DFT results

## Ga₆Te₃SeS₂, free-standing 2D crystal
LDA results
remark: doubtful
conduction band minimum below the vacuum level: 3.9 eV

## CoNi₃B₂ [Fmm2]
PBEsol results
N(E) within ~0.4 eV of EF: 0.781 states/eV per atom
electron spin polarization in an energy window around EF: -14.93 %
maximum local spin moment: 0.538 μ_B

## L12 Fe₃Pt, (111) surface plane, t_film = 4.3 Å
vdW-DF-cx results
magnetization M: 2.3 μB/atom

## Li4TaBiNb2O12 [R3]
revPBE results
effective mass of electrons: 2.63 m0